SnCdAg2TeS2Se (space group No. 8), +1.2% uniaxial strain parallel to [010] by HSE06 -> calculated minimum direct band gap 0.806 eV, strain-induced change in total energy 0.523 meV atom⁻¹, uniaxial normal stress (compression negative) 0.541 GPa